DFT results

Task: estimate the r2SCAN result for Be4FeNi3 (P4/mmm).
Answer: total magnetic moment per atom 0.28 μB per atom

Task: estimate the PBEsol result for CdO6Sb2 (P63/mcm).
Answer: total magnetic moment per atom 0.00 μB per atom

Task: estimate the r²SCAN+rVV10 result for CsO2Tl (I-42d).
Answer: total magnetic moment per atom 0.00 μB per atom

Q: What does r2SCAN give for AuCuTe2 (Pmm2)?
A: The total magnetic moment per atom is 0.00 μB per atom.